First-principles data

- HfO₂/SiO₂ (IL)/Si(001), O atom (bonded to 2 Si at 1.61 to 1.64 Å with an angle of 147°; 2.6 Å into the amorphous SiO2 from the Si/SiO2 interface at the channel's lower face) in a stack: r2SCAN ΔSCF on HSE06 geometries (remark: atoms' shifts narrowly missed their lab check; one small model of the interface) core-level O 1s binding-energy shift (relative to the mean line inside the amorphous SiO2 on the channel's upper face) -0.01 eV
- SiH₃Cl adsorbed on the bare (110) facet of Mo, molecular adsorption, coverage 0.89 nm⁻²: r2SCAN+rVV10 (remark: at best metastable, as a reacted form is lower in r2SCAN+rVV10) deformation energy of the surface 0.17 eV, deformation energy of the adsorbate 2.67 eV, interaction energy of the deformed adsorbate and surface -5.68 eV, nonlocal dispersion term of the adsorption energy -0.33 eV, zero-point energy change on adsorption -0.06 eV, highest harmonic wavenumber of the adsorbate 1608 cm-1